1. VRuIrGa intermetallic (F-43m): r2SCAN meta-GGA ⟨V_Bader⟩(V) 8.9 Å3, ⟨V_Bader⟩(Ru) 16.0 Å3, ⟨V_Bader⟩(Ir) 19.0 Å3, ⟨V_Bader⟩(Ga) 10.4 Å3
2. Ac2PaSnN5 (Cmc21): r2SCAN meta-GGA per-atom electron population of the occupied Pa(5f) states 1.6, Pa 5f-band center vs. VBM (occupied states) -1.15 eV, per-atom electron population of the occupied Sn(5s) states 0.9, Sn 5s-band center vs. VBM (occupied states) -7.94 eV, per-atom electron population of the occupied Sn(5p) states 1.2, Sn 5p-band center vs. VBM (occupied states) -3.35 eV
3. Y2Cu3Ag (P4mm): r2SCAN meta-GGA unscreened Drude plasma frequency ħω_p 4.34 eV, lowest unscreened intraband plasma energy over electric-field directions 3.49 eV, energy of the lowest-lying plasmon 11.02 eV, solar absorptance of an opaque sample 48 %, visible light transmission (VLT) through a 10 nm film 27 %, hyperbolic bandwidth 0.00 eV
4. Co3Ni2 intermetallic (R-3m): r2SCAN meta-GGA shear modulus 107 GPa, elastic modulus (E) 276 GPa, Poisson's ratio 0.29, ρ 9.20 g/cm^3, B 224 GPa, universal anisotropic index 1.2
5. ScCoCuAl intermetallic (F-43m): r2SCAN meta-GGA shortest Co–Al bond length 2.65 Å, shortest Sc–Co bond length 2.65 Å, shortest Sc–Cu bond length 2.65 Å
6. Ni2TaSe2S (P21/m): r2SCAN+rVV10 CIELAB lightness L* 68, redness (a*) 1, CIE 1976 b* coordinate -2, chroma in the CIE L*a*b* colour space 2
7. lanthanum silver fluoride (LaAg6F12) (R-3): HSE06 hybrid DFT computed direct gap Eg^dir 0.40 eV
8. CaCoGa intermetallic (P4/nmm): r2SCAN meta-GGA B0 52 GPa